Simulation summary

Li4AmAs2 [R-3m] was studied in DFT (r2SCAN), where its average volume per atom equals 18.3 Å³/atom.

Cs2RbCd2Cl7 [I4/mmm] was studied in r2SCAN+rVV10, where its average volume per atom equals 30.5 Å³/atom.

Within DFT (r2SCAN), Li10Zn4O9 [P4_2/nmc] is found to have an average volume per atom of 9.4 Å³/atom.

Sr2PdCuIn4 [Amm2] was studied in DFT (r2SCAN), where its average volume per atom equals 24.7 Å³/atom.